Calculations on Ba$_2$Bi$_2$O$_7$ in C2/m with r2SCAN yield a mean distance from the Bi site to its 4 nearest neighbours of 2.021 Å.

With SevenNet-0 (machine-learned potential), we obtain for La$_2$Y$_2$Ge$_2$O in I4/mmm a volume of 25 Å³ per atom.

With PBEsol, we obtain for La2PdZnSb2O2 in P-4m2 a formation energy of -1.8 eV per atom.

Calculations on SnGeSeTe in R3m with PBEsol yield a hole mass (harmonic mean over directions) of 0.184 m_e.

With HSE06, we obtain for CuMn$_2$IO$_6$ in R3 a largest spin moment on one atom of 4.143 μB.

With HSE06, we obtain for WAlO$_4$ in C2/m (-1.2% (001) biaxial strain) a longest distance from Al to its first shell of neighbours of 1.906 Å and a strain normal to the (001) plane of 1.173 %.

With PBEsol, we obtain for Rb$_2$AgCrI$_6$ in P-3m1 (remark: doubtful) a hole mass (harmonic mean over directions) of 1.899 m_e.

With rev-vdW-DF2, we obtain for RhTeBr in C2/m a volume of 25 Å³ per atom.

Calculations on NaCaCoH6 in F-43m with optB88-vdW yield a volume of 9 Å³ per atom.

With PBEsol, we obtain for BeO in P42/mnm (+3% biaxial strain in the (100) plane) a mean electron effective mass of 0.55 electron masses.

With LAK, we obtain for V$_4$AlGa in Cmmm a density of states within about 0.2 eV of the Fermi level of 0.899 states/eV per atom.

Calculations on Sr3N2 in R-3c with PET-MAD-S 1.6 (machine-learned potential) yield a volume of 23 Å³ per atom.

Calculations on C$_7$H$_5$Br$_2$NO$_2$ in P-1 with HSE06+D3(BJ) yield a formation energy of -0.2 eV per atom.

With MACE-MPA-0 (machine-learned potential), we obtain for BaLi$_2$SiS$_3$Se in P1 a bulk modulus of 42 GPa.

Calculations on B$_5$P$_2$AsSb$_2$ in P1 (ordering with P1 symmetry, 67% of pairs unlike) with RPA@r2SCAN yield an energy relative to the C2 order of 1.577 meV/atom.

With vdW-DF-cx, we obtain for B$_4$N$_2$PAs in Pmm2 a formation energy of -0.2 eV per atom.

With PBEsol, we obtain for HfZrTi2O8 in Cm (-0.8% biaxial strain in the (001) plane) (remark: doubtful) a hole mass (harmonic mean over directions) of 1.686 m_e.

With BEEF-vdW, we obtain for Sn$_2$Zr$_2$O in P4/mmm (remark: doubtful: the cell is unstable against strain in DFT) an elastic constant C11 of 115.5 GPa, an elastic constant C12 of 161.6 GPa, an elastic constant C13 of 51.53 GPa, an elastic constant C33 of 105.0 GPa and an elastic constant C44 of -19.44 GPa.

Calculations on K$_3$Ba$_6$Bi$_2$SbO$_3$ in C2/m with M06-SX yield a calculated band gap of 0.7 eV.

With N12, we obtain for KZr$_3$O$_6$ in Cm a density of states within about 0.2 eV of the Fermi level of 0.490 states/eV per atom.

Calculations on BaIrRhO$_6$ in P-31m with SOGGA yield a net magnetic moment of 0.0 μB per atom.

With AM05, we obtain for CoCu$_2$In$_4$ in R-3m a net magnetic moment of 0.1 μB per atom.

Calculations on Pb$_2$TiSnO$_6$ in P4/mmm with r2SCAN yield a calculated smallest direct gap of 2.203 eV.

With r2SCAN50+SOC, we obtain for C9H8INO2S in P-1 (at 1.5 GPa) a calculated band gap of 5.9 eV.